Computed values

Crystal & Symmetry & Functional & Remark & Transverse wave speed c$_T$ in a polycrystalline solid [km/s] & Debye temperature (elastic) [K] \\
\hline
PtPN & P2$_1$3, No. 198 & MACE-MPA-0 (machine-learned potential) & - & 1.987 & 284.4 \\
V$_3$CrMo & Cmcm, No. 63 & PET-OMat-S (machine-learned potential) & - & 2.213 & 314.2 \\
CuAuCdSiTe$_4$ & I-4, No. 82 & PET-OMAD-S (machine-learned potential) & - & 1.607 & 175.5 \\
RbPCl6 & C2/m, No. 12 & PBEsol & - & 1.130 & 123.8 \\
Ca$_2$GeO$_4$ & Pbam, No. 55 & PBEsol & - & 4.165 & 607.4 \\
Sr6SeSTe4 & C2/m, No. 12 & MACE-MPA-0 (machine-learned potential) & - & 2.207 & 222.6 \\
Al$_5$NPAs$_3$ & Cm, No. 8 & PET-OMat-S (machine-learned potential) & - & 3.730 & 456.8 \\
K2MgTe2 & Ibam & PBEsol & - & 1.469 & 147.3 \\
Ga$_3$Al$_2$BP$_6$ & P3m1, No. 156 & BEEF-vdW & - & 4.014 & 493.0 \\
Ga$_4$BAs$_5$ & I-4, No. 82 & PBEsol & - & 3.115 & 375.5 \\
Al$_3$PAs$_2$ & P3m1, No. 156 & PBEsol & - & 3.560 & 420.7 \\
Sn$_3$PbF$_4$Br$_4$ & Cm, No. 8 & rVV10 & - & 1.298 & 145.7 \\
Cd3Ga3Sb3Se2S & Cm & PBEsol & doubtful: it relaxed to a cell whose proportions differ from the given one's by over 8% & 2.088 & 229.5 \\
Fe3CoPt2 & P4/mmm & r²SCAN & - & 2.704 & 381.4 \\
ScAl$_4$P$_3$Se$_3$ & Pmm2, No. 25 & PBEsol & - & 2.384 & 278.5 \\
La$_2$W$_4$PbSiGe$_2$C$_2$ & I4mm, No. 107 & PBEsol & - & 2.882 & 369.2 \\
In$_4$AlP$_5$ & I-4m2, No. 119 & r²SCAN & - & 2.940 & 335.4 \\
ScTaAu$_8$ & P4/m, No. 83 & HSE06 & - & 1.625 & 210.4 \\
Ca$_2$Mn$_4$N$_2$AsP & Amm2, No. 38 & r²SCAN & not the ground state; doubtful & 3.664 & 497.4 \\
Cr$_5$Al$_4$Si & P4/mmm, No. 123 & r²SCAN & - & 3.648 & 510.0 \\
Ti$_2$MnFeRu$_4$ & I4/mmm, No. 139 & PBEsol & - & 3.495 & 488.9 \\
Ti$_4$WCu$_3$ & P4/mmm, No. 123 & PBEsol & - & 2.559 & 351.1 \\
SnPbGeTe$_3$ & Cc, No. 9 & PBEsol & - & 1.822 & 192.5 \\
LaAuSe2 & Pnnm & PBEsol & - & 1.374 & 152.9 \\